Simulation summary

When NbPtNi4 (space group F-43m) is calculated with PBEsol, the density of states within about 0.4 eV of the Fermi level is 0.905 states/eV per atom.

When the Nb_Hf defect in HfWSi (space group Pnma) (1 of 8 replaced) is calculated with v2-sregTM, the density of states within about 0.4 eV of the Fermi level is 0.433 states/eV per atom.

We ran r2SCAN on the Zn_In defect in InAu2Sb (space group Pm) (1 of 8 replaced) and found that its density of states within about 0.4 eV of the Fermi level is 0.384 states/eV per atom.

We ran r2SCAN on the Zn_Mn defect in Heusler Co2MnGa (1 of 8 replaced) and found that its density of states within about 0.4 eV of the Fermi level is 0.674 states/eV per atom, its spin polarisation near the Fermi level is -16.89 %, its net spin moment of the cell is 38.03 μB and its largest spin moment on one atom is 3.220 μB.

When La substituting for Sr in SrCa7 (space group Fm-3m) (1 in 4) is calculated with HSE06, the density of states within about 0.4 eV of the Fermi level is 0.962 states/eV per atom.

When TaIrCuNi3 (space group R3m) is calculated with MS-PBEl, the density of states within about 0.4 eV of the Fermi level is 0.900 states/eV per atom and the energy of mixing from TaIrCu4 and TaIrNi4 in the F-43m structure is 15.93 meV/atom.

When Ta substituting for Ti in TiV5Sn2 (space group P-4m2) (1 in 4) is calculated with r2SCAN+SOC, the density of states within about 0.4 eV of the Fermi level is 1.270 states/eV per atom.

When CrIr (space group P-6m2) is calculated with HSE06, the density of states within about 0.4 eV of the Fermi level is 0.667 states/eV per atom.

When LuWO4 (space group C2/c) is calculated with WC, the density of states within about 0.4 eV of the Fermi level is 0.482 states/eV per atom.

We ran PBEsol on a neutral Sn vacancy (site 1 of 2) in CuGaSn3O8 (space group Cm) (26-atom cell) and found that its density of states within about 0.4 eV of the Fermi level is 0.328 states/eV per atom.

We ran r2SCAN-L on the In_Al defect (site 5 of 7) in CuAl3 (space group P-3m1) (8.33% In doping) and found that its density of states within about 0.4 eV of the Fermi level is 0.357 states/eV per atom.

When dihafnium silicide (space group I4/mcm) is calculated with mBEEF, the density of states within about 0.4 eV of the Fermi level is 0.424 states/eV per atom.